First-principles data

r2SCAN+rVV10 gives a free-standing (001) film of 6 cation layers cut from polar orthorhombic (Pca21) ZrO2 (polar axis c, 1×2 cell, with 1 × (F⁻ added on the positive face and O replaced by F on the negative face) per 53 Å² cell) (remark: not checked against measurements; includes the effect of the field from its faces' net charge) a surface excess energy per unit area, averaged over the top and bottom surfaces and referenced to the crystal and free HF and H$_{2}$O at 0 K of 1.577 J/m^2 and a formation energy relative to bulk monoclinic P21/c and gas-phase HF and H$_{2}$O at 0 K of 472.6 meV per cation.
HSE06 on r2SCAN geometries predicts that the 24 In atoms in InGaZnO$_{4}$ (amorphous, low density, 5.24 g/cm³) (melt-quench model no. 4, without defects) (remark: such values missed their lab check, which had only other elements; a learned potential made the glass) has an average magnitude of the ¹¹⁵In quadrupole coupling constant C_Q over all In atoms of 234 MHz, a mean absolute ¹¹⁵In C_Q of the 18 InO5 sites of 223 MHz and a mean absolute ¹¹⁵In C_Q of the 4 InO6 sites of 233 MHz.
RPBE//rev-vdW-DF2 predicts that CH* + O* → OH* + C* on the Pt(111) surface (remark: not checked against measurements) has a reaction energy with each species adsorbed separately of 0.51 eV.
RPBE//rev-vdW-DF2 gives the reaction MoO2(NH2)Cl* → MoO2(NH)Cl* + H* on Mo/N-terminated β-Mo2N(001) (remark: this method puts whole depositions too far uphill; the program warned about an electronic state) a reaction energy with each species adsorbed separately of 0.57 eV.